DFT results

| Formula | System | Theory | Remark | Transition-state energy (relative to the separated reactants) [eV] | Activation barrier (from the adsorbed state) [eV] | Shift of the transition-state energy by the inhibitor (inhibited less uninhibited surface, each at its best site) [eV] | Reaction energy (from the separated reactants to the adsorbed products) [eV] |
|---|---|---|---|---|---|---|---|
| amorphous SiO<sub>2</sub> surface bearing 4.1 OH groups per nm² | reaction O-H* + Ru(C6H6)(chd) → O-Ru(C6H6)(chd·H)* (Ru(C6H6)(chd) = (benzene)(1,3-cyclohexadiene)ruthenium) at a full inhibitor layer of bis(dimethylamino)dimethylsilane (bound by SiMe2(NMe2)2 + H* → SiC4H12N* + C2H7N; 2.1 per nm²), slab cell with a surface area of 1.45 nm² | rev-vdW-DF2//r2SCAN+rVV10 | not checked against measurements; one patch of a glass that a learned potential made; the slab has a lower form | 1.62 | 2.31 | 1.85 | 0.83 |